Simulation summary

At the level of a mean-field microkinetic model on optB88-vdW//rev-vdW-DF2 (worse than guessing on published processes), thermal ALD of Mo on Mo(110) from Mo(acac)3, then chd (doses: 10 Pa for 2 s then 100 Pa for 10 s, with 5 s purges, acac: acetylacetonate, chd: 1,3-cyclohexadiene) (remark: this model missed its lab check; the precursor already loosens a ligand as it lands; the model has no sink for the precursor's carbon, so any that stays limits growth; no growth of Mo, with solid MoC favoured; that may be false, as this functional puts deposition too far uphill) shows a net areal density of Mo atoms added per cycle at 100 °C of 0.00 atoms/nm².